DFT results

Within r2SCAN meta-GGA, HfCu6Zn2Ga4 [Immm] is found to have a density of 9.10 g/cm^3, an energy above the lowest-energy combination of other phases of 0 meV per atom, a cohesive energy (E_coh) of 3.60 eV per atom and a density of states at the Fermi level of 0.27 per eV per atom.
Within DFT (PBEsol), ZnPt5Ta [P4/mmm] is found to have a density of 18.49 g/cm^3, an energy above the lowest-energy combination of other phases of 74 meV per atom and a density of states at the Fermi level of 0.37 per eV per atom.
In3GaSe3 [Pnnm] was studied in r²SCAN+rVV10, where its density equals 5.81 g/cm^3, its energy above the lowest-energy combination of other phases equals 22 meV per atom and its cohesive energy (E_coh) equals 3.26 eV per atom.
Within r²SCAN+rVV10, Tl2ReTc3O16 [P-1] is found to have a density of 5.33 g/cm^3, an energy above the lowest-energy combination of other phases of 16 meV per atom and a cohesive energy (E_coh) of 4.97 eV per atom.